compound & space group & functional & remark & highest-frequency Γ mode without LO–TO splitting [cm^-1] \\
\hline
Cd2HfZrN4 & P2/m & PET-MAD-S 1.6 (machine-learned potential) & without LO-TO splitting & 612 \\
Nb2 Pd12 V1 & I4/m & SevenNet-0 (machine-learned potential) & without LO-TO splitting & 190 \\
Cr1 Mo2 N1 Pd1 & P4/mmm & MACE-MPA-0 (machine-learned potential) & without LO-TO splitting & 513 \\
AuCd2InSe4 & I-42m & AM05 & without LO-TO splitting & 206 \\
Mo1 Ta1 W6 & P4/mmm & EAM (force field) & without LO-TO splitting & 246 \\
Cr2 V5 Zr1 & I4/mmm & SevenNet-l3i5 (machine-learned potential) & without LO-TO splitting & 261 \\
Ir2 Mn1 Sn4 & R-3m & r2SCAN & not the ground state; doubtful: it relaxed to a cell whose proportions differ from the given one's by over 8%; without LO-TO splitting & 182 \\
C1 N2 Zn1 & R-3m & PBEsol & without LO-TO splitting & 2073 \\